Simulation summary

Q: What does r²SCAN give for Pt7Cu (Fm-3m)?
A: The energy width of the hyperbolic regime is 0.00 eV, the C* (CIE L*C*h) is 4, the L* value is 90, the a* (CIE 1976 L*a*b*) is 0.00, the b* is 4 and the smallest eigenvalue of the plasma frequency tensor is 7.36 eV.

Q: What does r²SCAN give for Sr2ZnIn3 (Cm)?
A: The energy width of the hyperbolic regime is 0.00 eV, the C* (CIE L*C*h) is 1, the L* value is 82, the a* (CIE 1976 L*a*b*) is -1, the b* is 1 and the smallest eigenvalue of the plasma frequency tensor is 2.88 eV.

Q: What does r²SCAN give for ZrTi2N (P6_3/mmc)?
A: The energy width of the hyperbolic regime is 0.00 eV, the C* (CIE L*C*h) is 3, the L* value is 80, the a* (CIE 1976 L*a*b*) is -3, the b* is 0.0 and the smallest eigenvalue of the plasma frequency tensor is 2.21 eV.

Task: estimate the r²SCAN result for C54-TiSi2.
Answer: energy width of the hyperbolic regime 0.00 eV, C* (CIE L*C*h) 4, L* value 75, a* (CIE 1976 L*a*b*) -1, b* 3 and smallest eigenvalue of the plasma frequency tensor 5.07 eV

Task: estimate the r²SCAN result for Hf2Ta2C3 (C2/m).
Answer: energy width of the hyperbolic regime 0.00 eV, C* (CIE L*C*h) 4, L* value 73, a* (CIE 1976 L*a*b*) 1, b* 4.3 and smallest eigenvalue of the plasma frequency tensor 3.44 eV

Task: estimate the r²SCAN result for Y4Si3 (I-43d).
Answer: energy width of the hyperbolic regime 0.00 eV, C* (CIE L*C*h) 9, L* value 74, a* (CIE 1976 L*a*b*) 0.00, b* 9 and α_sol (flat surface) 50 %

Q: What does r²SCAN give for Ba4GaO (P2_1/m)?
A: The energy width of the hyperbolic regime is 0.00 eV, the C* (CIE L*C*h) is 6, the L* value is 72, the a* (CIE 1976 L*a*b*) is 1, the b* is 6 and the smallest eigenvalue of the plasma frequency tensor is 1.31 eV.

Q: What does r²SCAN give for Au3TiTe4 (P-43m)?
A: The energy width of the hyperbolic regime is 0.00 eV, the C* (CIE L*C*h) is 16.9, the L* value is 68, the a* (CIE 1976 L*a*b*) is 6, the b* is 16 and the smallest eigenvalue of the plasma frequency tensor is 2.56 eV.

Q: What does r²SCAN give for CoPbSi (F-43m)?
A: The energy width of the hyperbolic regime is 0.00 eV, the C* (CIE L*C*h) is 12, the L* value is 80, the a* (CIE 1976 L*a*b*) is 2, the b* is 12 and the smallest eigenvalue of the plasma frequency tensor is 5.27 eV.

Task: estimate the r²SCAN result for MnPd4Au3 (I4/mmm).
Answer: energy width of the hyperbolic regime 0.00 eV, C* (CIE L*C*h) 2, L* value 81, a* (CIE 1976 L*a*b*) -1, b* 2 and smallest eigenvalue of the plasma frequency tensor 5.11 eV

Q: What does r²SCAN give for Cr2VO6 (P4_2/mnm)?
A: The energy width of the hyperbolic regime is 0.00 eV, the C* (CIE L*C*h) is 15, the L* value is 50, the a* (CIE 1976 L*a*b*) is 9, the b* is -12 and the α_sol (flat surface) is 69 %.

Q: What does r²SCAN give for NiSbSe (P213)?
A: The energy width of the hyperbolic regime is 0.00 eV, the C* (CIE L*C*h) is 6, the L* value is 75, the a* (CIE 1976 L*a*b*) is 2, the b* is -6 and the smallest eigenvalue of the plasma frequency tensor is 2.93 eV.